DFT results

A P atom occupying a S lattice site (site 1 of 3) in ordered In₀.₆₂₅Ga₀.₃₇₅Se₀.₆₂₅S₀.₃₇₅ (P3m1, #156) (sublattice concentration 1/9) was studied in SevenNet-l3i5+D3(BJ) (machine-learned potential), where its substitution energy equals 1.33 eV.

Within r2SCAN+rVV10, a Fe atom occupying a Ni lattice site in Mn1 N2 Ni1 (I4̄2d, #122) (sublattice concentration 1/8) is found to have a substitution energy of -0.38 eV.

An As atom occupying a Sb lattice site (site 3 of 7) in Ga5 In2 Sb7 (Cm, #8) (sublattice concentration 1/21) was studied in HSE06, where its substitution energy equals -0.41 eV.

Within r2SCAN+SOC, a S atom occupying a Se lattice site (site 2 of 8) in Se8 V9 (P1, #1) (sublattice concentration 1/16) (remark: doubtful: it includes the strain energy of another functional's geometry) is found to have a substitution energy of -0.70 eV.